Computed values

a learned potential, harmonic, on a structure that the potential relaxed and DFT didn't gives Au1 S2 Tl1 [P4/mbm] a lowest Γ-point optical phonon frequency from a machine-learned potential (negative if imaginary) of -16 cm-1, a highest Γ-point phonon frequency without LO-TO splitting (machine-learning potential) of 337 cm-1, a phonon ω_min over cell-doubling q (ML potential, < 0 if imaginary) of -11 cm-1, a most negative phonon frequency (MLIP, 0 if no imaginary modes) of -16 cm-1 and a maximum phonon frequency (machine-learning potential) of 367 cm-1.
PET-OMat, harmonic (on a structure that the potential relaxed and DFT didn't) predicts that Gd1 H1 O2 [Pnma] has a lowest Γ-point optical phonon frequency from a machine-learned potential (negative if imaginary) of 64 cm-1, a highest Γ-point phonon frequency without LO-TO splitting (machine-learning potential) of 3421 cm-1, a phonon ω_min over cell-doubling q (ML potential, < 0 if imaginary) of 32 cm-1, a most negative phonon frequency (MLIP, 0 if no imaginary modes) of 0 cm-1, a maximum phonon frequency (machine-learning potential) of 3441 cm-1 and an average phonon frequency from a machine-learning interatomic potential of 614 cm-1.
a learned potential, harmonic, on a structure that the potential relaxed and DFT didn't gives F3 Na1 Ni1 [R3] a lowest Γ-point optical phonon frequency from a machine-learned potential (negative if imaginary) of 40 cm-1, a highest Γ-point phonon frequency without LO-TO splitting (machine-learning potential) of 528 cm-1, a phonon ω_min over cell-doubling q (ML potential, < 0 if imaginary) of 18 cm-1, a most negative phonon frequency (MLIP, 0 if no imaginary modes) of 0 cm-1, a maximum phonon frequency (machine-learning potential) of 561 cm-1 and an average phonon frequency from a machine-learning interatomic potential of 253 cm-1.
PET-OMat, harmonic, on a structure that the potential relaxed and DFT didn't predicts that Ca2Ni3F12 [R-3] has a lowest Γ-point optical phonon frequency from a machine-learned potential (negative if imaginary) of 94 cm-1, a highest Γ-point phonon frequency without LO-TO splitting (machine-learning potential) of 630 cm-1, a phonon ω_min over cell-doubling q (ML potential, < 0 if imaginary) of 50 cm-1, a most negative phonon frequency (MLIP, 0 if no imaginary modes) of 0 cm-1, a maximum phonon frequency (machine-learning potential) of 634 cm-1 and an average phonon frequency from a machine-learning interatomic potential of 282 cm-1.
PET-MAD, harmonic (on a structure that the potential relaxed and DFT didn't) gives C9 K1 [R-3m] a lowest Γ-point optical phonon frequency from a machine-learned potential (negative if imaginary) of 76 cm-1, a highest Γ-point phonon frequency without LO-TO splitting (machine-learning potential) of 1228 cm-1, a phonon ω_min over cell-doubling q (ML potential, < 0 if imaginary) of 39 cm-1, a most negative phonon frequency (MLIP, 0 if no imaginary modes) of 0 cm-1, a maximum phonon frequency (machine-learning potential) of 1230 cm-1 and an average phonon frequency from a machine-learning interatomic potential of 693 cm-1.
PET-MAD, harmonic, on a structure that the potential relaxed and DFT didn't gives La3Au3Sb4 [I-43d] a lowest Γ-point optical phonon frequency from a machine-learned potential (negative if imaginary) of 35 cm-1, a highest Γ-point phonon frequency without LO-TO splitting (machine-learning potential) of 141 cm-1, a phonon ω_min over cell-doubling q (ML potential, < 0 if imaginary) of 33 cm-1, a most negative phonon frequency (MLIP, 0 if no imaginary modes) of 0 cm-1, a maximum phonon frequency (machine-learning potential) of 142 cm-1 and an average phonon frequency from a machine-learning interatomic potential of 90 cm-1.
a learned potential, harmonic, on a structure that the potential relaxed and DFT didn't gives YCuS2 [P21/c] a lowest Γ-point optical phonon frequency from a machine-learned potential (negative if imaginary) of 65 cm-1, a highest Γ-point phonon frequency without LO-TO splitting (machine-learning potential) of 332 cm-1, a phonon ω_min over cell-doubling q (ML potential, < 0 if imaginary) of 58 cm-1, a most negative phonon frequency (MLIP, 0 if no imaginary modes) of 0 cm-1, a maximum phonon frequency (machine-learning potential) of 356 cm-1 and an average phonon frequency from a machine-learning interatomic potential of 195 cm-1.